Simulation summary

silicon, vanadium interstitial defect, charge +2, spin 3/2, about Td symmetry, nucleus: Si with 4 Si at 2.34 to 2.42 Å and 1 V at 2.48 Å, 2.48 Å from the atom with the most spin, mean of 4 alike by DD-PBE0 on HSE06 geometries => Voronoi spin population of the atom 0.033 electrons